lanthanum cobalt palladium oxide (La$_2$CoPdO$_6$) (#148) was studied in HSE06, where its sizes of the largest moments within atomic spheres (Co) equals 2.53 μB.
Within r²SCAN, intermetallic SrRhPtGa$_2$ (#129) is found to have a resistivity times mean free path along worst axis of 30.4 ×10⁻¹⁶ Ω m².
Within r2SCAN+rVV10, potassium thallium indium bromide (K$_2$TlInBr$_6$) (#146) is found to have a band centre from the valence band top (filled shells, In 5s) of -5.91 eV, an electrons per atom (filled shells, In 5p) of 1.5, an electrons per atom (filled shells, Br 4p) of 5.5 and a band centre from the valence band top (filled shells, Br 4p) of -1.57 eV.
Within r²SCAN, intermetallic Y$_3$IrGa$_5$ (#189) is found to have a states at Fermi level with spin-orbit coupling of 0.29 per eV per atom.
strontium manganese aluminum oxide (Sr$_2$MnAlO$_6$) (#225) was studied in r2SCAN+U, where its volume equals 11 Å³ per atom.
Within r²SCAN, yttrium nickel platinum carbide (Y$_2$NiPtC) (#123) is found to have a formation energy of -0.7 eV per atom.
BP4S3Br3 (P21/m) was studied in r2SCAN+rVV10, where its mean Bader charge (B) equals 1.45 e, its mean Bader charge (P) equals 0.50 e, its mean Bader charge (S) equals -0.61 e and its mean Bader charge (Br) equals -0.54 e.
Within r²SCAN, the 119Sn Mössbauer spectrum of CaPt5Sn2 (Immm) is found to have an isomer shift against CaSnO3 or SnO2 (Sn) of 1.53 mm/s, a quadrupole splitting (Sn) of -1.15 mm/s, a field gradient Vzz (Sn) of 13.2 ×10²¹ V/m² and a field gradient's asymmetry (Sn) of 0.59.